DFT results

monoclinic Pb3ZrTi2O9 (space group Pm, monoclinic), Zr_Ti[0] (5-fold site), 30-atom cell, chemical potentials of the pure elements; PBEsol; formation energy E_f -0.64 eV
hexagonal ScAl3C3 (space group P6_3/mmc, hexagonal), V_Al[0] (3-fold site), 42-atom cell, chemical potentials of the pure elements; PBE (remark: doubtful: it includes the strain energy of another functional's geometry); formation energy E_f 5.47 eV